DFT results

transition-state theory on HSE06-D3(BJ)//r2SCAN+rVV10 gives the reaction [C7H5O2]* + Ru(tmm)(CO)3 → [C7H5O2]Ru(tmm)(CO)2* + CO (Ru(tmm)(CO)3 = tricarbonyl(trimethylenemethane)ruthenium) at a full inhibitor layer of benzoic acid (bound by PhCOOH + OH* → C7H5O2* + H2O; 3.4 per nm²), less one molecule per cell, on a-SiO2 with a surface OH coverage of 4.1 per nm² (1.45 nm² slab cell, gas phase at 10 Pa) (remark: not checked against measurements; an unconfirmed saddle; one patch of a glass that a learned potential made; the slab has a lower form; with estimated vibrations) a log10 of the site-normalised net rate (s⁻¹) at 150 °C, parallel reactions not considered of -12.0, a log10 of the site-normalised net rate (s⁻¹) at 250 °C, parallel reactions not considered of -9.6 and a log10 of the site-normalised net rate (s⁻¹) at 350 °C, parallel reactions not considered of -8.0. transition-state theory on rev-vdW-DF2//r2SCAN+rVV10 gives the reaction O-H* + HfCl4 → O-HfCl3* + HCl at a full inhibitor layer of benzotriazole (bound by benzotriazole + OH* → C6H4N3* + H2O; 4.2 per nm²), less one molecule per cell, on a-HfO2 with a surface OH coverage of 6.7 per nm² (1.19 nm² slab cell, gas phase at 10 Pa) (remark: not checked against measurements; an unconfirmed saddle; one patch of a glass that a learned potential made; with estimated vibrations) a log10 of the site-normalised net rate (s⁻¹) at 150 °C, parallel reactions not considered of -4.7, a log10 of the site-normalised net rate (s⁻¹) at 250 °C, parallel reactions not considered of -4.1 and a log10 of the site-normalised net rate (s⁻¹) at 350 °C, parallel reactions not considered of -3.8.